Calculated properties

ωB97M-V/C-PCM//B3LYP-D4 gives the aqueous cleavage of the Ge-O bond of Ge(GeH3)(OH)2-OGeH3 (a cluster model of germanium's native oxide) by HF (3 further explicit waters, etchant at 1 mol/L, associative path) (remark: this method missed its lab check; in ωB97M-V/SMD it lies below a neighboring minimum, so is no barrier from that side) a Gibbs energy of the second transition state relative to the separated reactants (2 H transfers, 25 °C) of 42.5 kJ/mol and a Gibbs energy of the third transition state relative to the separated reactants (H transfer, 25 °C) of 37.2 kJ/mol.
r2SCAN-D4/SMD//B3LYP-D4 gives the aqueous cleavage of the Si-Sn bond of SiH2(OH)-SnH3 (a cluster model of SiGeSn) by HF2⁻ (3 further explicit waters, etchant at 1 mol/L, associative path) (remark: this method missed its lab check; in ωB97M-V/SMD it lies below a neighboring minimum, so is no barrier from that side) a Gibbs energy of the second transition state relative to the separated reactants (Si-Sn breaks, 25 °C) of 20.9 kJ/mol and a Gibbs energy of the fourth transition state relative to the separated reactants (H transfer, 25 °C) of -23.3 kJ/mol.
DLPNO-CCSD(T)/CBS//B3LYP-D4 plus ωB97M-V/SMD solvation predicts that the aqueous cleavage of the Ga-P bond of Ga(OH)2(H2O)-PH2 (a cluster model of GaP) by water (1 further explicit water, in pure water, hydrolysis) (remark: this method missed its lab check; in ωB97M-V/SMD it lies below a neighboring minimum, so is no barrier from that side; includes the metal's uptake of water; the metal may hold too few waters) has a Gibbs energy of the second transition state relative to the separated reactants (Ga-P breaks, 25 °C) of 18.6 kJ/mol.
LC-ωPBE-D3(BJ)/SMD//B3LYP-D4 predicts that the cleavage of the B–O bond in the borosilicate glass model cluster BF2-OSi(OH)3 by aqueous H3PO4 (3 further explicit waters, etchant at 1 mol/L, associative path) (remark: this method missed its lab check; no saddle was found, so a constrained structure stands in for it) has a Gibbs energy of the second transition state relative to the separated reactants (B-O breaks and H transfer, 25 °C) of 45.8 kJ/mol.
PBE0-D3(BJ)/SMD//B3LYP-D4 predicts that the cleavage of the Si–O bond in Si(OH)F2-OH by aqueous HF (3 further explicit waters, etchant at 1 mol/L, associative path) (remark: this method missed its lab check; in ωB97M-V/SMD it lies below a neighboring minimum, so is no barrier from that side) has a Gibbs energy of the second transition state relative to the separated reactants (H transfer, 25 °C) of 10.6 kJ/mol.
ωB97M-V/C-PCM//B3LYP-D4 gives the aqueous reaction in which the HO2⁻ anion oxidizes the germanium–silicon bond of the SiGe model cluster Ge(OH)F2-SiH3 (3 further explicit waters, etchant at 1 mol/L, multistep oxidation) (remark: this method missed its lab check; no saddle was found, so a constrained structure stands in for it) a Gibbs energy of the second transition state relative to the separated reactants (Si-O forms, Ge-Si breaks and Ge-O breaks, 25 °C) of -0.1 kJ/mol.
ωB97M-V/SMD//B3LYP-D4 gives Si(CH3)(OH)2–CH3 + HF (aqueous Si–C cleavage, low-k organosilicate cluster model) (3 further explicit waters, etchant at 1 mol/L, dissociative path) (remark: this method missed its lab check; no saddle was found, so a constrained structure stands in for it) a Gibbs energy of the second transition state relative to the separated reactants (Si-F forms and 2 H transfers, 25 °C) of 121.5 kJ/mol.
LC-ωPBE-D3(BJ)/SMD//B3LYP-D4 predicts that the aqueous cleavage of the Ga-As bond of GaCl2(H2O)-AsH2 (a cluster model of GaAs) by water (3 further explicit waters, in pure water, hydrolysis) (remark: this method missed its lab check; in ωB97M-V/SMD it lies below a neighboring minimum, so is no barrier from that side; includes the metal's uptake of water; the metal may hold too few waters) has a Gibbs energy of the second transition state relative to the separated reactants (Ga-As breaks, 25 °C) of 21.5 kJ/mol.
PBE0-D3(BJ)/SMD//B3LYP-D4 predicts that the aqueous scission of the silicon–germanium bond in SiH2(GeH3)-GeH3 (a molecular model for SiGe) by HF in the presence of H3O⁺ (3 further explicit waters, etchant at 1 mol/L, its parts already together, associative path) (remark: this method missed its lab check; no saddle was found, so a constrained structure stands in for it; in ωB97M-V/SMD it lies below a neighboring minimum, so is no barrier from that side) has a Gibbs energy of the second transition state relative to the separated reactants (Si-Ge breaks, 25 °C) of 140.5 kJ/mol.
LC-ωPBE-D3(BJ)/SMD//B3LYP-D4 predicts that the aqueous cleavage of the Si-Si bond of SiH(SiH3)2-SiH3 (a cluster model of silicon) by OH⁻ (3 further explicit waters, etchant at 1 mol/L, associative path) (remark: this method missed its lab check) has a Gibbs energy of the second transition state relative to the separated reactants (Si-Si breaks, 25 °C) of 75.2 kJ/mol.
PBE0-D3(BJ)/SMD//B3LYP-D4 predicts that the two-HF pathway for Ga–N cleavage in the Ga(OH)2(H2O)-NHGa(OH)2(H2O) model of GaN in aqueous solution (3 further explicit waters, etchant at 1 mol/L, its parts already together, a path on which the metal first binds the new group) (remark: this method missed its lab check; includes the metal's uptake of water; the metal may hold too few waters; forms with a further bridge, which can be much lower, were left out) has a Gibbs energy of the second transition state relative to the separated reactants (Ga-F forms, 25 °C) of -13.6 kJ/mol.
ωB97M-V/SMD//B3LYP-D4 gives H3PO4 attack on a ScCl2(H2O)-OSc(OH)2(H2O) cluster representing Sc2O3 with Sc–O bond rupture in aqueous medium (3 further explicit waters, etchant at 1 mol/L, a path on which the metal first binds the new group) (remark: this method missed its lab check; in ωB97M-V/SMD it lies below a neighboring minimum, so is no barrier from that side; includes the metal's uptake of water; the metal may hold too few waters; forms with a further bridge, which can be much lower, were left out) a Gibbs energy of the second transition state relative to the separated reactants (H transfer, 25 °C) of -132.7 kJ/mol.
PBE0-D3(BJ)/SMD//B3LYP-D4 predicts that H3PO4-mediated hydrolytic cleavage of the silicon–hydrogen bond of Si(SiH3)2(OH)-H (a molecular model of silicon) in water (3 further explicit waters, etchant at 1 mol/L, associative path) (remark: this method missed its lab check; in ωB97M-V/SMD it lies below a neighboring minimum, so is no barrier from that side) has a Gibbs energy of the second transition state relative to the separated reactants (H transfer, 25 °C) of 97.9 kJ/mol.
LC-ωPBE-D3(BJ)/SMD//B3LYP-D4 predicts that the aqueous scission of the yttrium–oxygen bond in YCl2(H2O)-OY(OH)2(H2O) (a molecular model for Y2O3) by HF in the presence of H3O⁺ (3 further explicit waters, etchant at 1 mol/L, its parts already together, a path on which the metal first binds the new group) (remark: this method missed its lab check; includes the metal's uptake of water; the metal may hold too few waters; forms with a further bridge, which can be much lower, were left out) has a Gibbs energy of the second transition state relative to the separated reactants (Y-O breaks, 25 °C) of -184.8 kJ/mol and a Gibbs energy of the product complex relative to the separated reactants (25 °C) of -209.3 kJ/mol.
LC-ωPBE-D3(BJ)/SMD//B3LYP-D4 predicts that the cleavage of the Si-N bond in Si(OH)F2-NHSiH3 (Si3N4 cluster model) by aqueous HF in the presence of HCl (3 further explicit waters, etchant at 1 mol/L, its parts already together, associative path) (remark: this method missed its lab check; no saddle was found, so a constrained structure stands in for it) has a Gibbs energy of the second transition state relative to the separated reactants (Si-N breaks, 25 °C) of 0.1 kJ/mol.
PBE0-D3(BJ)/SMD//B3LYP-D4 gives the aqueous cleavage of the Si-O bond of Si(OSiH3)(OH)2-OH (a cluster model of SiO2) by water (3 further explicit waters, in pure water, associative path) (remark: this method missed its lab check; in ωB97M-V/SMD it lies below a neighboring minimum, so is no barrier from that side) a Gibbs energy of the second transition state relative to the separated reactants (2 H transfers, 25 °C) of 74.5 kJ/mol and a Gibbs energy of the third transition state relative to the separated reactants (2 H transfers, 25 °C) of 76.2 kJ/mol.
ωB97M-V/C-PCM//B3LYP-D4 predicts that HF attack on a SiF3-NHSi(CH3)3 cluster representing SiCN with Si–N bond rupture in aqueous medium (3 further explicit waters, etchant at 1 mol/L, associative path) (remark: this method missed its lab check; in ωB97M-V/SMD it lies below a neighboring minimum, so is no barrier from that side) has a Gibbs energy of the second transition state relative to the separated reactants (H transfer, 25 °C) of 15.3 kJ/mol.
DLPNO-CCSD(T)/CBS//B3LYP-D4 plus ωB97M-V/SMD solvation predicts that aqueous Si-Br bond breaking on post-halogen-etch Si (Si(SiH3)3-Br cluster) with HF as the attacking species (1 further explicit water, etchant at 1 mol/L, associative path) (remark: this method missed its lab check; no saddle was found, so a constrained structure stands in for it; in ωB97M-V/SMD it lies below a neighboring minimum, so is no barrier from that side) has a Gibbs energy of the second transition state relative to the separated reactants (Si-Br breaks, 25 °C) of 43.1 kJ/mol.
ωB97M-V/C-PCM//B3LYP-D4 predicts that the attack of H3PO4(aq) that breaks the Si–N bond of Si(OH)3-NHSi(NH2)3 (a cluster representing silicon nitride) (3 further explicit waters, etchant at 1 mol/L, associative path) (remark: this method missed its lab check; in ωB97M-V/SMD it lies below a neighboring minimum, so is no barrier from that side) has a Gibbs energy of the second transition state relative to the separated reactants (Si-N breaks, 25 °C) of -7.7 kJ/mol.
ωB97M-V/C-PCM//B3LYP-D4 gives neutral Si–O bond hydrolysis in Si(OH)2F–OSiH3 (SiO2 cluster model) in water (4 further explicit waters, in pure water, associative path) (remark: this method missed its lab check; in ωB97M-V/SMD it lies below a neighboring minimum, so is no barrier from that side) a Gibbs energy of the second transition state relative to the separated reactants (H transfer, 25 °C) of 46.1 kJ/mol.
PBE0-D3(BJ)/SMD//B3LYP-D4 predicts that the aqueous cleavage of the Si-N bond of Si(CH3)(OH)2-NHSiH3 (a cluster model of SiCN) by H2F3⁻ (3 further explicit waters, etchant at 1 mol/L, associative path) (remark: this method missed its lab check; in ωB97M-V/SMD it lies below a neighboring minimum, so is no barrier from that side) has a Gibbs energy of the second transition state relative to the separated reactants (Si-N breaks, 25 °C) of 10.6 kJ/mol.